Simulation summary

harmonic transition-state theory on optB88-vdW//rev-vdW-DF2 predicts that c-[C(CC)CCHCCHCH]* + O* → c-[C(CC)CCCCHCH]* + OH* on Ru(10-11) (remark: the same calculation in rev-vdW-DF2 missed its lab check on barriers) has a log10 of the site-normalized forward rate constant in s⁻¹ at unit coverages, 200 °C of -3.3, a log10 of the site-normalized forward rate constant in s⁻¹ at unit coverages, 300 °C of -0.5, a log10 of the site-normalized forward rate constant in s⁻¹ at unit coverages, 400 °C of 1.6 and a log10 of the reverse rate constant in s⁻¹ at 300 °C, per site at unit coverages of 6.7.

B2GP-PLYP-D3(BJ)//ωB97X-D3(BJ) gives the gas-phase dissociation ZrF4(AsH3) → ZrF3(AsH3) + F (remark: not checked against measurements) an energy required to break the bond at T = 0 K of 6.74 eV.

RPBE on rescaled r²SCAN geometries gives a free-standing 0.7 nm thick (110) film of TiAl [P4/mmm] (indices of the four-atom cell, 5 atomic layers, both faces Al-terminated) (remark: functionals differ widely on its moments) a Fermi-level DOS per atom of 1.03 states/(eV atom).

HSE06 ΔSCF on r²SCAN+rVV10 geometries gives a C atom (in C9H17HfN2O3; bonded to 2 H, N and O) of the adsorbed product of the step O-Hf(C5H5)(NMe2)2* + O3 → O-Hf(C5H5)(NMe2)(NMeCH2-OOOH)* (earlier: HfCp(NMe2)3 binds at O-H and loses NMe2 as HNMe2) on hydroxylated monoclinic HfO2(-111), with 2.3 terminal OH and 2.3 bridging OH per nm² (coverage 0.76 per nm²) (remark: its lab check passed, but had no case like this; the product may have lower forms) a C 1s BE (vs. E_vac of the adsorbate-free surface, one-point calibration to experiment) of 292.20 eV.